{"formula": "Hf5Sn3 on AlGaN2(0001)", "xc": "r2SCAN", "interface energy [J/m^2]": 0.27}
{"formula": "Pb/AlN(000-1) stack", "xc": "r2SCAN", "interface energy [J/m^2]": 2.00}
{"formula": "PtBi2/4H-SiC(000-1) stack", "xc": "r2SCAN", "interface energy [J/m^2]": 1.30}
{"formula": "MgRh/GaSb(001) stack", "xc": "r2SCAN", "interface energy [J/m^2]": -0.01}